First-principles data

monoclinic ordered Ge0.5Si0.5O2 (space group #5) (under 6 GPa) was studied in LDA, where its calculated min. direct gap equals 4.700 eV.